{"formula": "M-yttrium niobate", "case": "T = 300 K", "xc": "r²SCAN", "cubic forces at classical thermal displacements percent of harmonic": 14, "four phonon percent of heat carrying phonons scattering": 8, "tunnelling percent of conductivity": 9}
{"formula": "LuOBr (lutetium oxybromide)", "sg": "P4/nmm", "case": "T = 600 K", "xc": "r2SCAN+rVV10", "cubic forces at classical thermal displacements percent of harmonic": 20, "four phonon percent of heat carrying phonons scattering": 20, "tunnelling percent of conductivity": 6}